Q: What does r²SCAN give for orthorhombic Ag2Te [Pmmn]?
A: The reflectance at 450 nm is 38 %, the reflectance at 550 nm is 38 %, the reflectance at 633 nm is 39 % and the reflectance at 650 nm is 39 %.

Q: What does r²SCAN give for Mn4Ni2GeSi [P-4m2]?
A: The reflectance at 450 nm is 49 %, the reflectance at 550 nm is 48 %, the reflectance at 633 nm is 54 % and the reflectance at 650 nm is 55 %.

Task: estimate the r²SCAN result for rhombohedral La3MgNi8 [R3m].
Answer: reflectance at 450 nm 53 %, reflectance at 550 nm 55 %, reflectance at 633 nm 55 % and reflectance at 650 nm 56 %

Q: What does r²SCAN give for orthorhombic Dy3Ga8Rh3 [Immm]?
A: The reflectance at 450 nm is 51 %, the reflectance at 550 nm is 51 %, the reflectance at 633 nm is 53 % and the reflectance at 650 nm is 53 %.

Q: What does r²SCAN give for monoclinic AuBa2PtZn [P2_1/m]?
A: The reflectance at 450 nm is 41 %, the reflectance at 550 nm is 44 %, the reflectance at 633 nm is 48 % and the reflectance at 650 nm is 50 %.

Task: estimate the r²SCAN result for rhombohedral As2CaCr [R-3m].
Answer: reflectance at 450 nm 40 %, reflectance at 550 nm 39 %, reflectance at 633 nm 36 % and reflectance at 650 nm 35 %

Q: What does r²SCAN give for tetragonal Al2Cu2PdPtTi2 [P-4m2]?
A: The reflectance at 450 nm is 40 %, the reflectance at 550 nm is 43 %, the reflectance at 633 nm is 51 % and the reflectance at 650 nm is 51 %.

Q: What does r2SCAN+rVV10 give for monoclinic Sn3Te4Tl2 [C2/m]?
A: The reflectance at 450 nm is 63 %, the reflectance at 550 nm is 59 %, the reflectance at 633 nm is 60 % and the reflectance at 650 nm is 59 %.

Task: estimate the r²SCAN result for Ta3Nb5 [P4/mmm].
Answer: reflectance at 450 nm 51 %, reflectance at 550 nm 47 %, reflectance at 633 nm 49 % and reflectance at 650 nm 52 %

Task: estimate the r²SCAN result for hexagonal AuIn3Pd2Sc3 [P-62m].
Answer: reflectance at 450 nm 45 %, reflectance at 550 nm 58 %, reflectance at 633 nm 63 % and reflectance at 650 nm 63 %

Task: estimate the r²SCAN result for tetragonal AlV2W [P4/mmm].
Answer: reflectance at 450 nm 57 %, reflectance at 550 nm 55 %, reflectance at 633 nm 55 % and reflectance at 650 nm 55 %

Q: What does r²SCAN give for tetragonal Ag3AlGe4Sr2 [P-4m2]?
A: The reflectance at 450 nm is 49 %, the reflectance at 550 nm is 42 %, the reflectance at 633 nm is 46 % and the reflectance at 650 nm is 47 %.

Q: What does r²SCAN give for Ta2VW5 [I4/mmm]?
A: The reflectance at 450 nm is 55 %, the reflectance at 550 nm is 55 %, the reflectance at 633 nm is 57 % and the reflectance at 650 nm is 58 %.

Task: estimate the r²SCAN result for tetragonal AgNPdSr2 [P4/mmm].
Answer: reflectance at 450 nm 44 %, reflectance at 550 nm 42 %, reflectance at 633 nm 40 % and reflectance at 650 nm 40 %

Task: estimate the r²SCAN result for orthorhombic AuMg6Pt2 [Immm].
Answer: reflectance at 450 nm 76 %, reflectance at 550 nm 72 %, reflectance at 633 nm 74 % and reflectance at 650 nm 74 %

Task: estimate the r²SCAN result for tetragonal Ga3Pt12Sn [P4/mmm].
Answer: reflectance at 450 nm 66 %, reflectance at 550 nm 64 %, reflectance at 633 nm 65 % and reflectance at 650 nm 64 %

Q: What does r²SCAN give for KHg2 [Imma]?
A: The reflectance at 450 nm is 34 %, the reflectance at 550 nm is 22 %, the reflectance at 633 nm is 32 % and the reflectance at 650 nm is 36 %.

Task: estimate the r²SCAN result for face-centered cubic Ni.
Answer: reflectance at 450 nm 71 %, reflectance at 550 nm 69 %, reflectance at 633 nm 68 % and reflectance at 650 nm 69 %

Q: What does r²SCAN give for tetragonal Ir2Mg2RuSc5 [P4/mbm]?
A: The reflectance at 450 nm is 48 %, the reflectance at 550 nm is 52 %, the reflectance at 633 nm is 58 % and the reflectance at 650 nm is 59 %.

Task: estimate the r²SCAN result for fluorite-type PtSn2.
Answer: reflectance at 450 nm 61 %, reflectance at 550 nm 61 %, reflectance at 633 nm 58 % and reflectance at 650 nm 56 %

Task: estimate the r²SCAN result for ZrCo4Rh [F-43m].
Answer: reflectance at 450 nm 60 %, reflectance at 550 nm 56 %, reflectance at 633 nm 58 % and reflectance at 650 nm 61 %

Q: What does r²SCAN give for cubic AgAuCaLa [F-43m]?
A: The reflectance at 450 nm is 40 %, the reflectance at 550 nm is 52 %, the reflectance at 633 nm is 54 % and the reflectance at 650 nm is 52 %.

Q: What does r2SCAN+rVV10 give for monoclinic BiGa [C2/m]?
A: The reflectance at 450 nm is 79 %, the reflectance at 550 nm is 85 %, the reflectance at 633 nm is 85 % and the reflectance at 650 nm is 85 %.

Task: estimate the r²SCAN result for Y2Rh5Zn2Sn [P4/mbm].
Answer: reflectance at 450 nm 47 %, reflectance at 550 nm 53 %, reflectance at 633 nm 58 % and reflectance at 650 nm 58 %